DFT results

PET-OMat-S (machine-learned potential) predicts that Y2S2Te in Immm has an average volume per atom of 30.4 Å³/atom. r²SCAN predicts that CoCuInSb in P2/m has an average volume per atom of 17.6 Å³/atom. GGA-PBEsol gives the iron cobalt nickel germanide Fe₂CoNiGe₈ in Immm, orthorhombic (+1.6% isotropic strain within the (010) plane) an average volume per atom of 16.9 Å³/atom. GGA-PBEsol gives ordered Ta₀.₇₅Nb₀.₂₅Co₂Ga in Pm-3m, cubic (nonmagnetic calculation) a unit-cell parameter a of 5.859 Å, a crystal density of 11.44 g cm⁻³ and a mean nearest-neighbour (NN) spacing of 2.536 Å. GGA-PBEsol gives the scandium aluminum nitride ScAl₂N₃ in Amm2, orthorhombic an electron effective mass of 0.62 m0. r²SCAN predicts that ordered In₀.₇₅Ga₀.₂₅VO₄ in C2, monoclinic has a directional harmonic mean hole mass ⟨1/m_h*⟩⁻¹ of 1.275 m0. PET-MAD-S 1.6 (machine-learned potential) predicts that ordered Mg₀.₂₅Cd₀.₇₅S₀.₅Se₀.₅ in R3m, rhombohedral (remark: without LO-TO splitting) has an ω_max(Γ) of 298 cm^-1. GGA-PBEsol gives the rubidium hafnium bromide RbHfBr₃ in P6₃/mmc, hexagonal a mean density of states in a window of roughly ±0.2 eV centred on E_F of 0.509 states/eV per atom. rigid-ion Morse (force field) predicts that the calcium titanium oxide Ca₄Ti₃O₁₀ in I4/mmm, tetragonal has a bulk modulus K of 160 GPa. HSE predicts that TiNi2Zn in P4/mmm has an E_form of -0.33 eV per atom. MACE-MPA-0 (machine-learned potential) gives ordered Mn₃Si₁.₅Ge₀.₅ in R3m, rhombohedral an average volume per atom of 13.1 Å³/atom. rev-vdW-DF2 gives the tantalum tungsten molybdenum sulfide TaWMoS₆ in Cm, monoclinic an average volume per atom of 18.2 Å³/atom. r2SCAN+D3(BJ) gives AsITe in Cm, monoclinic (Pm configuration, 50% heteroatomic pairs) a total-energy difference E − E(ordered P21/m) of 2.077 meV atom⁻¹. r2SCAN+SOC predicts that ZrSi7C3Ge5 in R3m (remark: doubtful: it includes the strain energy of another functional's geometry) has an E_form of 0.22 eV per atom. LDA gives intermetallic Ru₂NiSn₃ in Cmmm, orthorhombic an E_form of -0.16 eV per atom. GGA-PBEsol gives intermetallic Ca₅Pb₄Al in P4/mmm, tetragonal an average volume per atom of 28.0 Å³/atom. HSE predicts that Ba3FeSn2O9 in P-3m1 has a largest single-site spin moment (m_max) of 3.827 μ_B. r²SCAN predicts that CGePb in I4₁md, tetragonal has a crystal density of 7.878 g cm⁻³, a mean nearest-neighbour (NN) spacing of 2.103 Å, a unit-cell parameter a of 3.416 Å, a c-axis length of 21.08 Å and a mean bond length between the Pb site and its 2 nearest neighbours of 2.379 Å. HSE predicts that BrHSeSr in Cmc2₁, orthorhombic (in the BaHSeBr lattice) has a theoretical VBM–CBM gap of 4.10 eV. optB88-vdW gives the molybdenum vanadium rhenium sulfide Mo₂VReS₈ in Imm2, orthorhombic (-2.4% isotropic strain within the (010) plane) a directional harmonic mean hole mass ⟨1/m_h*⟩⁻¹ of 1.058 m0. LDA predicts that the tin zinc oxide SnZnO₂ in P2₁/m, monoclinic (pressurized to 5 GPa) has an average volume per atom of 13.3 Å³/atom. vdW-DF-cx gives the calcium copper silicide CaCu₃Si₂ in C2/m, monoclinic (remark: doubtful: it includes the strain energy of another functional's geometry) an E_form of -0.31 eV per atom. r2SCAN+D3(BJ) gives V3S2Se4 in P3m1 a mean density of states in a window of roughly ±0.2 eV centred on E_F of 0.122 states/eV per atom, a spin polarisation near the Fermi level of 20.44 % and a largest single-site spin moment (m_max) of 1.101 μ_B. GGA-PBEsol predicts that CO₅PuRb in P6₃/mmc, hexagonal has a second-order elastic constant C44 of 16.98 GPa, a largest single-site spin moment (m_max) of 2.374 μ_B, a ν_VRH of 0.211, a speed of sound (longitudinal, polycrystalline) of 3.302 km/s, a shear sound speed (polycrystalline) of 1.998 km/s and an elastic Debye temperature θ_D of 265.6 K. r2SCAN+D3(BJ) gives Cl₄Si in I-43m, cubic (pressurized to 0.5 GPa) a directional harmonic mean hole mass ⟨1/m_h*⟩⁻¹ of 1.831 m0 and a median optical transition energy of 10.99 eV. PET-OMat-S (machine-learned potential) predicts that PbSi7C2 in Imm2 has an average volume per atom of 16.3 Å³/atom. GGA-PBEsol predicts that SnSiNi6Ge4 in P6/mmm has an average volume per atom of 14.1 Å³/atom. GGA-PBEsol predicts that intermetallic Ca₂CuRh₃ in R-3m, rhombohedral has a mean density of states in a window of roughly ±0.2 eV centred on E_F of 0.996 states/eV per atom. PET-OMAD-S (machine-learned potential) gives V6RhGa in Pm-3 (-2.25% biaxial strain in the (110) plane, other dimensions held) a strain energy of 18.59 meV atom⁻¹ and a mean in-plane stress σ_∥ (positive = tensile) of -10.64 GPa. PET-OMat-S (machine-learned potential) gives Ag6Si in P4/mmm (remark: without LO-TO splitting) an ω_max(Γ) of 256 cm^-1. HSE06+D3 predicts that MoSe₄Te₂W₂ in P3m1, trigonal (-0.75% isotropic strain within the (0001) plane) has a perpendicular strain ε_⊥ along the (0001) normal of 0.256 %. SevenNet-0 (machine-learned potential) gives intermetallic MgTiFe₄ in F-43m, cubic (+1% axial strain in the [111] direction) an average volume per atom of 13.0 Å³/atom.